Calculated properties

When a (10-11) slab of GeSb2Se2Te2 (space group R-3m) (d_slab = 7.1 Å) is calculated with GGA-PBEsol, the near-Fermi-level density of states (DOS, window half-width ≈ 0.2 eV) is 0.365 states/eV per atom.
When LaRhNiSnSb (space group P4/nmm) is calculated with r²SCAN (remark: doubtful), the near-Fermi-level density of states (DOS, window half-width ≈ 0.2 eV) is 0.622 states/eV per atom.
We ran r²SCAN on a (110) slab of Zr2VTe4 (space group C2/m) (d_slab = 11.2 Å) and found that its near-Fermi-level density of states (DOS, window half-width ≈ 0.2 eV) is 0.399 states/eV per atom, its DOS spin polarization near E_F is 22.06 % and its highest spin moment of any atom is 2.557 Bohr magnetons.
When NbNi8 (space group I4/mmm) is calculated with BEEF-vdW, the near-Fermi-level density of states (DOS, window half-width ≈ 0.2 eV) is 1.229 states/eV per atom, the DOS spin polarization near E_F is -26.56 % and the highest spin moment of any atom is 0.158 Bohr magnetons.
We ran HSE on a (11-20) slab of La2PdAgGe2 (space group P-6m2) (d_slab = 8.8 Å) and found that its near-Fermi-level density of states (DOS, window half-width ≈ 0.2 eV) is 0.636 states/eV per atom.
We ran GGA-PBEsol on a (100) slab of Hf2ZrCN2 (space group Immm) (d_slab = 9.7 Å) and found that its near-Fermi-level density of states (DOS, window half-width ≈ 0.2 eV) is 0.375 states/eV per atom.
We ran optB88-vdW on a (10-10) slab of Mg2RuGa (space group P63/mmc) (d_slab = 11.2 Å) and found that its near-Fermi-level density of states (DOS, window half-width ≈ 0.2 eV) is 0.626 states/eV per atom.
We ran GGA-PBEsol on the (001) surface of Mg2Pd4Sn3 (space group C2/m) (9.1 Å film) and found that its near-Fermi-level density of states (DOS, window half-width ≈ 0.2 eV) is 0.664 states/eV per atom.
When the (001) surface of AgZn4 (space group Immm) (6.8 Å film) is calculated with GGA-PBEsol, the near-Fermi-level density of states (DOS, window half-width ≈ 0.2 eV) is 0.342 states/eV per atom.
When a (110) film of La2AuCu (≈8-Å-thick layer, indices in the ordered crystal's lattice basis) is calculated with r²SCAN, the near-Fermi-level density of states (DOS, window half-width ≈ 0.2 eV) is 0.898 states/eV per atom.
We ran LDA on a (11-20) slab of CoPtGe4 (space group R-3m) (d_slab = 8.1 Å) and found that its near-Fermi-level density of states (DOS, window half-width ≈ 0.2 eV) is 0.561 states/eV per atom.
When Zr4CoNi (space group I422) is calculated with v2-sregTM, the near-Fermi-level density of states (DOS, window half-width ≈ 0.2 eV) is 1.202 states/eV per atom.
We ran optB88-vdW on a (110) slab of Mg3Ir2Ag (space group P4/mmm) (d_slab = 4.5 Å) (remark: doubtful) and found that its near-Fermi-level density of states (DOS, window half-width ≈ 0.2 eV) is 0.910 states/eV per atom.
We ran SCAN+rVV10 on a (100) slab of LaAuGaAl2 (space group Imm2) (d_slab = 8.6 Å) and found that its near-Fermi-level density of states (DOS, window half-width ≈ 0.2 eV) is 0.552 states/eV per atom.
We ran r²SCAN+SOC on a (11-20) slab of RuIr (space group P-6m2) (d_slab = 5.4 Å) and found that its near-Fermi-level density of states (DOS, window half-width ≈ 0.2 eV) is 1.338 states/eV per atom.
We ran r²SCAN on a (100) slab of Ca2Pt2Ge (space group Fdd2) (d_slab = 9.7 Å) and found that its near-Fermi-level density of states (DOS, window half-width ≈ 0.2 eV) is 0.526 states/eV per atom.
When the (100) surface of Fe8Co2Si (space group C2/m) (13.7 Å film) is calculated with HSE, the near-Fermi-level density of states (DOS, window half-width ≈ 0.2 eV) is 0.288 states/eV per atom, the DOS spin polarization near E_F is -18.26 % and the highest spin moment of any atom is 3.211 Bohr magnetons.
We ran r²SCAN on a (001) film of Ca2In2Bi3 (thickness ≈ 10 Å, indexed as {0001} in the underlying hexagonal cell, Cd substituted for the outermost In) and found that its near-Fermi-level density of states (DOS, window half-width ≈ 0.2 eV) is 0.562 states/eV per atom.
We ran r²SCAN on MgInAl (space group P4/nmm) and found that its near-Fermi-level density of states (DOS, window half-width ≈ 0.2 eV) is 0.450 states/eV per atom.
We ran r²SCAN+SOC on a sheet of HfZr2Se3Te3 (space group Cm) (1L) and found that its near-Fermi-level density of states (DOS, window half-width ≈ 0.2 eV) is 0.183 states/eV per atom.
We ran r²SCAN on a (0001) slab of TiZn6 (space group R-3m) (d_slab = 6.9 Å) and found that its near-Fermi-level density of states (DOS, window half-width ≈ 0.2 eV) is 0.577 states/eV per atom.
We ran r²SCAN on a (101) slab of Hf2Ti4In2C (space group I4/mmm) (d_slab = 4.9 Å) and found that its near-Fermi-level density of states (DOS, window half-width ≈ 0.2 eV) is 1.272 states/eV per atom.
We ran r²SCAN on BaRh2In5 (space group Immm) and found that its near-Fermi-level density of states (DOS, window half-width ≈ 0.2 eV) is 0.487 states/eV per atom.
When a (100) slab of Pu2Ni2In (space group P4/mbm) (d_slab = 10.6 Å) is calculated with GGA-PBEsol (remark: not the ground state; doubtful), the near-Fermi-level density of states (DOS, window half-width ≈ 0.2 eV) is 3.386 states/eV per atom and the DOS spin polarization near E_F is 82.55 %.